Simulation summary

HfNiRhZn (space group F-43m, no. 216) was studied in r²SCAN, where its wavelength at the reflectance minimum equals 610 nm and its reflectivity at the dip equals 35 %.
Rh8Pt2Al (space group C2/m, no. 12) was studied in r²SCAN, where its resistivity × MFP, worst axis equals 12.9 ×10⁻¹⁶ Ω m².